Calculated properties

[r2SCAN] monoclinic Sc5Rh2 (space group C2/c, monoclinic): width of hyperbolic range = 0.00 eV, mean interband ε2 from 800 to 2500 nm = 34
[r2SCAN] Ce4Pa3UN8 (space group R-3m): net moment = 0.05 μB per atom